{"formula": "Ca₂Rh₅B₄", "sg": "Fmmm", "xc": "DFT-r2SCAN", "superconducting energy gap [meV]": 1.2, "relative width of the superconducting gap distribution [%]": 95, "London penetration length [nm]": 73, "coherence length [nm]": 42, "γ (with electron-phonon mass enhancement) [mJ/(K² mol of formula units)]": 18, "sum of the spin-up and spin-down DOS at the Fermi energy [per eV per atom]": 0.41}
{"formula": "ZnGa2Se2S2", "sg": "C2", "xc": "DFT-r2SCAN", "44 component of the elastic stiffness tensor in Voigt notation [GPa]": 41.5, "55 component of the elastic stiffness tensor in Voigt notation [GPa]": 18.6, "66 component of the elastic stiffness tensor in Voigt notation [GPa]": 40.1, "15 component of the elastic stiffness tensor in Voigt notation [GPa]": -1.5, "25 component of the elastic stiffness tensor in Voigt notation [GPa]": -0.1, "35 component of the elastic stiffness tensor in Voigt notation [GPa]": 0.7}